Relaxed structures from a DFT study of these cases:
- N on O's site with added H near the interface of amorphous HfO2 on amorphous In3GaZn2O8
- N on O's site near the interface of amorphous HfO2 on amorphous In3GaZn2O8

They can include metastable forms and reference structures, such as a clean host or a free molecule. Learned potentials proposed many of the starting structures, and made any amorphous part.

A periodic cell (Ga10HHf40In30NO159Zn20, charge +4), relaxed in r2SCAN:
261
Lattice="11 0 0 0 11 0 0 0 26.6804" pbc="T T T"
In 1.73 9.251 0.269
O 4.363 5.802 0.358
O 5.095 10.925 0.482
Ga 0.825 4.075 0.721
O 3.479 8.276 0.757
In 9.616 1.824 0.917
O 10.485 5.372 0.889
Zn 5.02 1.745 1.07
O 0.426 7.753 1.121
O 7.014 5.328 1.399
Zn 6.917 7.399 1.442
O 7.415 9.655 1.494
O 8.872 7.341 1.645
In 9.63 9.382 1.772
O 0.567 2.614 1.894
O 0.711 10.181 1.915
In 1.847 0.941 2.018
O 1.944 5.038 1.96
In 4.852 9.492 1.993
Zn 5.745 4.062 2.078
In 3.646 6.519 2.138
Zn 7.223 0.388 2.336
In 8.863 5.22 2.312
O 9.256 0.39 2.42
O 3.547 2.122 2.428
Ga 0.733 6.425 2.398
O 6.381 2.218 2.453
O 9.135 3.171 2.751
O 5.392 7.6 2.784
O 3.125 10.399 2.974
Zn 3.026 3.79 3.26
O 4.621 4.98 3.399
O 2.095 7.285 3.364
O 10.522 5.822 3.644
O 5.763 10.663 3.587
In 1.557 9.214 3.723
Zn 4.256 0.867 3.827
Zn 7.66 2.487 3.859
In 10.992 3.413 3.935
O 10.294 9.086 3.902
O 0.727 1.273 4.209
O 7.926 5.587 4.249
In 9.963 0.152 4.423
In 5.813 6.491 4.599
In 9.251 7.349 4.569
O 7.996 0.662 4.801
O 1.862 3.904 4.787
O 7.301 8.024 4.913
In 6.656 9.874 5.313
O 3.557 1.321 5.527
O 7.026 3.081 5.605
O 9.801 3.611 5.653
O 3.9 6.913 5.749
Ga 8.097 4.601 5.836
O 1.911 9.333 5.819
In 1.577 1.103 6.148
In 2.646 5.265 6.134
O 6.324 5.444 6.352
O 10.65 0.071 6.458
O 10.053 7.747 6.451
O 4.838 9.676 6.511
Ga 3.406 8.475 6.578
In 7.678 1.403 6.746
Zn 5.454 3.556 6.799
Zn 0.234 9.194 6.846
Ga 4.324 0.413 6.935
O 7.61 10.34 7.143
O 5.677 1.507 7.434
O 1.063 5.569 7.427
O 3.757 4.16 7.482
O 8.81 5.165 7.543
In 10.705 3.98 7.552
O 0.843 2.228 7.843
O 2.798 0.327 7.945
Ga 9.29 6.947 7.861
O 8.922 2.224 8.137
Zn 6.374 6.167 8.06
O 2.988 8.138 8.406
In 10.312 0.646 8.517
O 7.689 7.512 8.531
O 6.236 3.808 8.704
O 0.373 9.777 8.768
Zn 1.504 6.748 8.908
In 7.232 9.495 8.977
Zn 2.27 2.026 9.149
O 10.506 7.091 9.287
Zn 5.842 1.841 9.394
In 8.137 3.763 9.411
In 4.269 4.474 9.522
In 2.37 9.91 9.515
O 10.155 4.357 9.724
O 5.512 6.194 9.772
O 9.05 10.147 9.809
O 4.063 2.42 9.882
O 6.402 0.123 10.091
O 2.79 5.952 10.202
Ga 10.438 8.866 10.276
O 10.274 1.425 10.458
In 4.132 7.597 10.466
O 2.1 0.65 10.642
O 6.235 8.662 10.733
Ga 9.843 6.024 10.765
O 1.272 8.347 10.833
O 7.34 2.465 10.974
O 1.74 3.264 10.969
O 3.827 9.554 11.032
O 8.112 5.195 11.132
In 8.437 0.652 11.261
O 9.101 7.714 11.301
In 10.754 3.234 11.447
In 7.004 6.899 11.393
Ga 5.521 10.245 11.546
Zn 0.564 0.36 11.64
H 5.997 1.752 11.836
In 3.356 2.019 11.848
In 2.126 5.053 12
O 4.038 4.113 12.073
O 10.942 5.418 12.127
O 10.57 9.816 12.169
O 5.378 1.187 12.364
Zn 7.57 3.731 12.447
O 5.038 6.841 12.463
O 7.495 10.453 12.775
In 1.144 8.449 12.899
O 10.942 1.576 13.014
N 9.487 1.598 13.14
O 9.278 3.025 13.058
In 8.946 8.837 13.126
Ga 4.873 5.182 13.268
O 2.547 1.071 13.515
O 2.127 6.575 13.476
O 5.026 9.964 13.522
O 7.427 7.518 13.68
O 6.42 4.34 13.782
O 1.224 3.949 13.875
Zn 5.593 8.129 13.872
O 10.501 7.62 13.96
Hf 6.267 0.402 14.331
Hf 0.128 5.694 14.277
Zn 3.258 10.459 14.33
Hf 1.234 2.116 14.709
O 2.191 8.829 14.697
Zn 9.735 0.706 15.001
O 4.182 5.293 14.999
O 5.126 1.947 15.1
O 9.402 5.3 15.2
Zn 7.893 6.61 15.336
O 7.985 0.191 15.421
Hf 3.026 7.011 15.4
O 0.47 10.982 15.358
O 10.468 2.44 15.645
O 4.817 7.996 15.62
Hf 5.709 3.898 15.755
O 1.267 6.042 15.951
O 2.471 2.474 16.23
O 7.444 2.729 16.242
O 5.687 10.73 16.154
O 3.017 10.793 16.284
O 6.749 5.45 16.431
Hf 9.202 3.739 16.499
Hf 1.313 9.781 16.687
Hf 4.279 1.228 16.893
O 7.639 7.925 16.892
Hf 5.779 8.899 17.181
Hf 7.737 0.884 17.342
O 2.511 7.862 17.313
O 10.753 8.209 17.346
O 4.677 3.405 17.375
O 0.113 4.214 17.571
O 9.467 10.703 17.649
Hf 1.967 3.351 17.944
Hf 0.832 6.555 17.92
O 8.676 4.773 18.121
O 9.177 2.131 18.184
O 5.921 1.262 18.31
Hf 9.006 8.784 18.292
Hf 7.035 6.023 18.374
O 5.311 7.382 18.427
O 7.193 10.004 18.445
O 4.482 9.89 18.505
O 1.249 10.697 18.471
O 3.312 1.892 18.687
O 2.241 5.166 18.801
O 0.818 2.171 19.086
Hf 10.45 0.569 19.247
Hf 10.059 3.722 19.446
O 5.994 4.801 19.387
Hf 5.214 3.001 19.488
O 8.325 7.218 19.462
Hf 3.649 8.157 19.453
O 10.696 5.891 19.557
O 1.512 7.675 19.707
O 10.027 9.454 19.938
Hf 5.879 10.701 20.029
Hf 2.479 0.678 20.126
O 6.82 2.419 20.488
O 4.501 1.031 20.722
O 9.794 1.969 20.67
O 8.672 4.536 20.668
O 3.62 6.59 20.743
O 2.685 9.706 20.73
Hf 1.541 5.742 20.766
O 5.06 9.033 20.899
O 0.594 0.185 21.004
O 0.473 3.983 21.046
O 4.27 3.692 21.176
Hf 9.286 6.364 21.161
Hf 0.675 9.072 21.211
O 7.352 10.633 21.318
O 2.27 1.919 21.732
O 0.122 6.971 21.893
Hf 7.501 3.473 21.975
Hf 0.264 2.12 22.117
O 8.011 7.619 22.076
Hf 4.419 5.481 22.298
O 6.426 5.189 22.391
O 2.263 5.598 22.623
Hf 3.893 9.112 22.62
Hf 4.145 2.144 22.681
Hf 8.201 9.53 22.653
O 1.955 8.549 22.818
O 10.222 9.387 22.771
O 4.188 0.012 23.108
O 8.879 5.376 23.055
O 6.208 2.341 23.22
O 8.956 2.601 23.214
O 4.826 7.372 23.287
O 0.598 0.662 23.722
O 4.076 4.026 23.688
O 0.464 3.246 23.811
Hf 7.256 6.6 23.801
Hf 1.364 6.874 23.89
O 8.637 10.914 24.213
O 7.272 8.659 24.256
Hf 9.749 4.194 24.516
Hf 7.561 1.671 24.632
O 3.234 1.812 24.576
Hf 10.509 10.233 24.697
O 6.131 0.203 24.906
O 10.928 5.902 24.911
O 3.713 9.172 24.855
O 5.748 5.791 24.993
O 2.815 6.295 25.099
O 0.585 8.491 25.248
Hf 4.122 0.086 25.254
Hf 1.192 1.875 25.275
O 8.031 3.5 25.41
O 8.396 6.259 25.491
Hf 4.507 7.393 25.628
Hf 3.86 4.356 25.657
Hf 7.268 9.903 26.094
O 10.862 0.538 26.2
O 10.591 3.103 26.172
O 9.279 9.137 26.218
O 2.164 3.51 26.267
Zn 6.861 4.758 26.252
Hf 10.029 7.1 26.364
O 2.402 0.306 26.522
O 7.945 0.957 26.587
O 6.069 8.276 26.562
O 5.252 3.297 26.651

A periodic cell (Ga10HHf40In30NO159Zn20, charge +5, net moment 1 μB), relaxed in r2SCAN:
261
Lattice="11 0 0 0 11 0 0 0 26.6804" pbc="T T T"
In 1.735 9.234 0.27
O 4.378 5.721 0.355
O 5.08 10.981 0.517
Ga 0.845 4.061 0.731
O 3.482 8.242 0.751
In 9.638 1.811 0.919
O 10.511 5.365 0.896
Zn 5.037 1.851 1.063
O 0.427 7.751 1.137
O 6.997 5.285 1.423
Zn 6.921 7.38 1.436
O 7.427 9.626 1.484
O 8.871 7.322 1.644
In 9.637 9.375 1.771
O 0.585 2.6 1.904
O 0.72 10.181 1.917
In 1.878 0.933 1.991
O 1.956 5.031 1.974
In 4.862 9.491 1.969
In 3.659 6.497 2.121
Zn 7.213 0.406 2.216
In 8.88 5.216 2.298
O 9.247 0.387 2.427
O 3.564 2.141 2.425
Zn 5.877 4.112 2.42
Ga 0.745 6.421 2.412
O 6.397 2.261 2.463
O 9.152 3.169 2.755
O 5.394 7.595 2.777
O 3.137 10.394 2.971
Zn 3.005 3.781 3.27
O 2.116 7.277 3.374
O 4.585 5.008 3.51
O 5.787 10.696 3.543
O 10.524 5.821 3.653
In 1.57 9.21 3.72
Zn 4.259 0.863 3.817
Zn 7.72 2.419 3.869
In 10.993 3.399 3.938
O 10.303 9.082 3.898
O 0.724 1.275 4.222
O 7.912 5.594 4.231
In 9.976 0.138 4.426
In 5.797 6.558 4.634
In 9.248 7.352 4.555
O 8.021 0.664 4.826
O 1.847 3.91 4.805
O 7.307 8.047 4.927
In 6.656 9.908 5.274
O 3.544 1.332 5.513
O 7.039 3.079 5.595
O 9.799 3.605 5.665
Ga 8.092 4.609 5.815
O 3.91 6.959 5.787
O 1.895 9.361 5.828
In 2.659 5.303 6.099
In 1.566 1.111 6.155
O 6.324 5.455 6.344
O 10.038 7.772 6.443
O 10.635 0.103 6.49
O 4.835 9.707 6.488
Ga 3.396 8.523 6.592
In 7.698 1.409 6.762
Zn 5.45 3.563 6.756
Zn 0.208 9.226 6.85
Ga 4.325 0.438 6.919
O 7.581 10.344 7.123
O 5.678 1.529 7.416
O 3.749 4.16 7.44
O 1.093 5.625 7.419
In 10.743 4.043 7.516
O 8.812 5.183 7.522
Ga 9.27 6.975 7.847
O 0.823 2.255 7.872
O 2.807 0.354 7.954
Zn 6.351 6.196 8.041
O 8.884 2.182 8.227
O 3.003 8.194 8.429
O 7.676 7.516 8.55
In 10.344 0.687 8.58
O 6.219 3.835 8.677
O 0.375 9.81 8.787
Zn 1.499 6.809 8.911
In 7.208 9.509 8.941
Zn 2.294 2.038 9.121
O 10.492 7.133 9.267
Zn 5.819 1.887 9.362
In 8.126 3.825 9.361
In 4.26 4.506 9.465
In 2.358 9.952 9.544
O 10.156 4.4 9.677
O 5.5 6.224 9.762
O 9.035 10.177 9.773
O 4.051 2.458 9.888
O 6.371 0.16 10.07
O 2.798 5.96 10.172
Ga 10.447 8.906 10.278
In 4.115 7.632 10.449
O 2.019 0.695 10.639
O 10.23 1.419 10.62
Ga 9.844 6.082 10.742
O 6.197 8.707 10.7
O 1.296 8.304 10.805
O 7.324 2.533 10.961
O 1.738 3.283 10.969
In 8.307 0.666 11.143
O 8.113 5.253 11.08
O 3.794 9.586 11.084
O 9.093 7.763 11.287
In 10.765 3.299 11.36
In 7 6.958 11.359
Ga 5.494 10.278 11.547
Zn 0.579 0.441 11.834
H 5.941 1.812 11.825
In 3.327 2.032 11.848
In 2.132 5.08 11.961
O 4.01 4.108 12.113
O 10.948 5.449 12.088
O 10.627 9.803 12.136
O 5.353 1.219 12.354
Zn 7.535 3.834 12.384
O 5.042 6.868 12.458
O 7.522 10.49 12.716
In 1.171 8.42 12.875
O 9.325 3.173 12.956
In 8.973 8.877 13.116
N 9.245 1.838 13.195
O 10.491 1.358 13.327
Ga 4.879 5.203 13.255
O 2.322 1.002 13.402
O 2.117 6.521 13.473
O 5.065 10.023 13.543
O 7.443 7.559 13.668
O 6.427 4.357 13.774
O 1.076 3.864 13.853
O 10.507 7.622 13.946
Zn 5.604 8.167 13.869
Hf 6.34 0.454 14.315
Hf 0.125 5.693 14.267
Zn 3.238 10.483 14.285
O 2.279 8.788 14.629
Hf 1.12 2.068 14.737
O 4.193 5.292 14.989
O 5.106 1.948 15.066
O 9.401 5.261 15.185
Zn 7.893 6.606 15.308
O 8.069 0.208 15.356
Hf 3.05 6.995 15.38
O 0.667 10.882 15.386
Zn 9.902 0.342 15.567
O 4.843 8.001 15.62
Hf 5.697 3.902 15.745
O 10.4 2.292 15.752
O 1.277 6.031 15.932
O 2.422 2.414 16.188
O 7.411 2.71 16.233
O 5.819 10.798 16.185
O 3.144 10.726 16.261
O 6.762 5.442 16.416
Hf 9.185 3.715 16.505
Hf 1.476 9.699 16.77
Hf 4.303 1.229 16.883
O 7.655 7.932 16.876
Hf 5.794 8.909 17.174
Hf 7.689 0.874 17.327
O 4.632 3.401 17.343
O 2.544 7.841 17.291
O 10.789 8.195 17.355
O 0.108 4.194 17.542
O 9.5 10.705 17.563
Hf 1.967 3.323 17.916
Hf 0.837 6.514 17.916
O 8.676 4.75 18.112
O 9.123 2.101 18.218
O 5.909 1.27 18.32
Hf 9.03 8.766 18.278
Hf 7.046 6.023 18.36
O 5.35 7.392 18.428
O 4.507 9.881 18.508
O 7.231 10.018 18.457
O 1.285 10.677 18.48
O 3.304 1.871 18.668
O 2.241 5.135 18.78
O 0.801 2.155 19.055
Hf 10.444 0.566 19.254
O 5.993 4.794 19.347
Hf 10.059 3.706 19.447
O 8.353 7.211 19.443
Hf 5.208 3.004 19.492
O 10.701 5.868 19.542
Hf 3.692 8.142 19.487
O 1.536 7.657 19.692
O 10.035 9.482 19.904
Hf 5.89 10.7 20.044
Hf 2.488 0.663 20.129
O 6.803 2.412 20.497
O 4.497 1.017 20.72
O 9.799 1.955 20.679
O 8.668 4.519 20.661
O 3.642 6.552 20.72
O 2.694 9.693 20.735
Hf 1.55 5.723 20.758
O 5.066 9.024 20.914
O 0.599 0.176 20.993
O 0.476 3.969 21.037
O 4.265 3.686 21.163
Hf 9.289 6.345 21.166
Hf 0.683 9.06 21.208
O 7.353 10.624 21.336
O 2.268 1.912 21.723
O 0.126 6.969 21.868
Hf 7.507 3.452 21.989
Hf 0.271 2.108 22.127
O 8.021 7.602 22.078
Hf 4.43 5.477 22.299
O 6.435 5.172 22.394
O 2.267 5.606 22.611
Hf 3.89 9.117 22.647
Hf 4.144 2.134 22.68
Hf 8.195 9.515 22.671
O 1.949 8.555 22.822
O 10.216 9.384 22.759
O 8.894 5.351 23.049
O 4.201 0.014 23.116
O 6.201 2.332 23.228
O 8.936 2.586 23.247
O 4.803 7.361 23.294
O 0.593 0.65 23.715
O 4.051 4.019 23.659
O 0.46 3.236 23.814
Hf 7.282 6.565 23.821
Hf 1.369 6.867 23.893
O 8.624 10.898 24.242
O 7.282 8.62 24.27
Hf 9.742 4.187 24.542
O 3.21 1.8 24.557
Hf 7.529 1.676 24.672
Hf 10.508 10.223 24.695
O 6.139 0.162 24.916
O 10.943 5.888 24.912
O 3.736 9.176 24.869
O 5.765 5.777 24.994
O 2.812 6.291 25.102
O 0.591 8.48 25.249
Hf 4.134 0.098 25.276
Hf 1.189 1.864 25.272
O 8.049 3.489 25.457
O 8.428 6.227 25.492
Hf 3.866 4.299 25.631
Hf 4.509 7.363 25.619
Hf 7.286 9.869 26.084
O 10.857 0.526 26.195
O 10.608 3.096 26.183
O 9.293 9.116 26.22
O 5.303 3.123 26.348
O 2.181 3.471 26.29
Zn 6.769 4.651 26.299
Hf 10.046 7.085 26.366
O 2.396 0.293 26.522
O 7.931 0.939 26.632
O 6.055 8.269 26.572

A periodic cell (Ga10HHf40In30NO159Zn20, charge +6), relaxed in HSE06:
261
Lattice="11 0 0 0 11 0 0 0 26.6804" pbc="T T T"
O 5.234 3.341 0.018
In 1.71 9.229 0.275
O 4.358 5.827 0.367
O 5.064 10.955 0.503
Ga 0.804 4.065 0.738
O 3.468 8.288 0.753
In 9.623 1.809 0.929
O 10.472 5.369 0.923
Zn 4.995 1.774 1.085
O 0.433 7.739 1.124
O 7.022 5.345 1.416
Zn 6.906 7.408 1.425
O 7.412 9.656 1.477
O 8.868 7.357 1.627
In 9.59 9.399 1.777
In 1.843 0.915 1.929
O 0.559 2.581 1.901
O 0.665 10.179 1.904
O 1.924 5.048 1.952
In 4.821 9.5 1.975
Zn 5.73 4.087 2.062
In 3.623 6.539 2.133
Zn 7.182 0.413 2.25
In 8.855 5.236 2.333
O 9.215 0.403 2.447
O 3.502 2.108 2.408
Ga 0.706 6.417 2.41
O 6.363 2.239 2.474
O 9.126 3.191 2.787
O 5.374 7.619 2.773
O 3.074 10.386 2.937
Zn 2.987 3.788 3.197
O 4.59 4.992 3.393
O 2.075 7.288 3.363
O 5.724 10.679 3.556
O 10.479 5.882 3.668
In 1.506 9.211 3.677
Zn 4.188 0.852 3.796
Zn 7.643 2.456 3.877
In 10.949 3.364 3.937
O 10.245 9.091 3.912
O 0.603 1.288 4.285
O 7.902 5.606 4.265
In 9.901 0.122 4.45
In 5.801 6.487 4.552
In 9.219 7.371 4.604
O 1.812 3.904 4.724
O 7.96 0.639 4.864
O 7.26 8.019 4.963
In 6.574 9.866 5.261
O 3.44 1.3 5.48
O 7.045 3.082 5.653
O 9.772 3.623 5.677
O 3.893 6.904 5.701
Ga 8.084 4.618 5.831
O 1.822 9.328 5.764
In 2.625 5.278 5.993
In 1.495 1.086 6.16
O 6.299 5.465 6.348
O 4.73 9.658 6.428
O 10.599 0.035 6.53
O 9.928 7.794 6.53
Ga 3.31 8.45 6.49
Zn 5.44 3.576 6.731
Ga 4.239 0.385 6.841
In 7.636 1.372 6.783
Zn 0.217 9.17 6.884
O 7.387 10.325 7.153
O 5.578 1.509 7.33
O 1.036 5.545 7.282
O 3.75 4.206 7.358
In 10.716 3.998 7.492
O 8.76 5.194 7.555
O 2.743 0.33 7.912
O 0.779 2.216 7.909
Zn 6.185 6.399 7.92
Ga 9.209 6.966 7.934
O 8.836 2.127 8.254
O 2.788 8.073 8.258
In 10.333 0.633 8.552
O 7.6 7.519 8.701
O 6.145 3.748 8.81
Zn 1.464 6.679 8.756
O 0.402 9.741 8.886
In 7.091 9.575 8.992
Zn 5.613 1.848 9.234
Zn 2.225 1.909 9.198
In 8.092 3.849 9.302
O 10.531 7.129 9.31
In 4.18 4.526 9.362
In 2.456 9.853 9.441
O 10.141 4.423 9.622
O 5.308 6.376 9.641
O 8.993 10.184 9.64
O 3.946 2.522 9.898
O 6.457 0.37 10.114
O 2.615 5.739 10.144
Ga 10.304 8.931 10.221
O 4.36 9.471 10.3
O 10.391 1.184 10.636
In 3.787 7.476 10.634
O 2.285 0.512 10.695
Ga 9.832 6.051 10.779
O 8.035 5.331 11.017
In 6.903 7.023 11.015
O 1.915 8.322 11.027
In 8.372 0.616 11.091
O 8.094 2.695 11.131
O 1.575 3.056 11.125
O 6.799 9.021 11.086
In 10.551 3.165 11.194
O 9.155 7.739 11.264
Ga 5.503 10.314 11.476
Zn 0.771 0.335 11.833
H 5.935 1.848 11.843
In 3.336 2.019 11.885
In 1.99 4.89 11.995
O 10.73 9.691 11.999
O 10.805 5.251 12.134
O 3.918 4.083 12.188
O 5.38 1.246 12.354
Zn 7.598 3.986 12.443
O 5.06 6.867 12.373
In 1.169 8.342 12.926
O 7.857 10.775 12.922
In 8.953 8.861 13.044
N 9.773 2.345 13.149
Ga 4.836 5.219 13.251
O 2.312 0.939 13.406
O 5.09 10.025 13.384
O 10.34 1.274 13.459
O 2.083 6.407 13.467
O 8.786 2.674 13.773
O 6.388 4.383 13.761
O 7.49 7.675 13.825
Zn 5.651 8.167 13.832
O 10.494 7.574 13.9
O 0.996 3.772 13.966
Hf 0.139 5.656 14.311
Zn 3.297 10.429 14.316
Hf 6.38 0.449 14.351
O 2.316 8.751 14.614
Hf 1.202 1.976 14.848
O 4.209 5.313 14.997
O 5.205 1.964 15.092
O 9.407 5.222 15.195
Zn 7.946 6.645 15.37
Hf 3.062 6.99 15.405
O 0.623 10.822 15.38
O 8.018 0.313 15.531
O 4.847 8.008 15.589
Zn 9.875 0.349 15.66
Hf 5.739 3.941 15.785
O 10.499 2.257 15.855
O 1.273 6.051 15.961
O 5.703 10.713 16.101
O 2.493 2.447 16.219
O 3.084 10.791 16.245
O 7.431 2.797 16.382
O 6.763 5.497 16.439
Hf 9.253 3.712 16.564
Hf 1.473 9.697 16.808
Hf 4.324 1.24 16.884
O 7.677 7.94 16.953
Hf 5.809 8.901 17.171
O 4.646 3.407 17.35
O 2.546 7.856 17.29
Hf 7.723 0.965 17.446
O 10.798 8.22 17.394
O 0.155 4.217 17.587
O 9.516 10.743 17.645
Hf 2.012 3.349 17.959
Hf 0.848 6.533 17.951
O 8.735 4.806 18.117
O 5.896 1.264 18.324
O 9.191 2.149 18.267
Hf 9.035 8.801 18.33
Hf 7.082 6.043 18.386
O 5.354 7.39 18.43
O 4.516 9.868 18.506
O 7.226 10.046 18.455
O 1.307 10.698 18.497
O 3.336 1.881 18.683
O 2.268 5.159 18.807
O 0.857 2.177 19.098
Hf 10.494 0.59 19.299
O 6.018 4.795 19.337
Hf 5.23 3.016 19.515
Hf 10.108 3.739 19.493
O 8.379 7.236 19.484
Hf 3.724 8.137 19.511
O 10.733 5.888 19.581
O 1.567 7.668 19.707
O 10.063 9.507 19.945
Hf 5.887 10.683 20.049
Hf 2.523 0.682 20.155
O 6.841 2.435 20.485
O 4.526 1.027 20.735
O 9.848 1.978 20.708
O 8.689 4.543 20.669
Hf 1.58 5.751 20.79
O 3.654 6.559 20.764
O 2.717 9.704 20.751
O 5.078 9.017 20.92
O 0.643 0.193 21.02
O 0.51 3.993 21.065
O 4.314 3.696 21.206
Hf 9.312 6.362 21.193
Hf 0.71 9.078 21.232
O 7.366 10.619 21.317
O 2.306 1.931 21.746
O 0.153 6.982 21.895
Hf 7.514 3.485 21.991
Hf 0.312 2.13 22.149
O 8.042 7.619 22.094
O 6.443 5.201 22.403
Hf 4.435 5.483 22.355
O 2.279 5.608 22.645
Hf 4.17 2.147 22.714
Hf 3.899 9.122 22.655
Hf 8.22 9.533 22.661
O 1.967 8.551 22.832
O 10.241 9.401 22.774
O 4.204 0.022 23.126
O 8.89 5.37 23.056
O 6.228 2.346 23.226
O 8.948 2.618 23.241
O 4.834 7.382 23.302
O 0.61 0.673 23.731
O 4.086 4.016 23.721
O 0.461 3.253 23.837
Hf 7.27 6.602 23.812
Hf 1.363 6.878 23.91
O 8.642 10.91 24.224
O 7.298 8.655 24.258
Hf 9.736 4.206 24.549
Hf 7.569 1.676 24.646
O 3.24 1.808 24.602
Hf 10.52 10.241 24.705
O 6.138 0.208 24.928
O 10.934 5.907 24.935
O 3.72 9.177 24.852
O 5.75 5.804 24.998
O 2.822 6.295 25.106
Hf 4.127 0.085 25.272
Hf 1.19 1.89 25.284
O 0.592 8.499 25.253
O 8.024 3.496 25.433
O 8.414 6.23 25.486
Hf 4.51 7.401 25.632
Hf 3.841 4.375 25.683
Hf 7.29 9.898 26.078
O 10.86 0.555 26.199
O 10.581 3.107 26.194
O 9.297 9.141 26.222
O 2.156 3.505 26.293
Zn 6.859 4.767 26.264
Hf 10.025 7.103 26.39
O 2.382 0.276 26.52
O 6.065 8.298 26.547
O 7.953 0.954 26.604
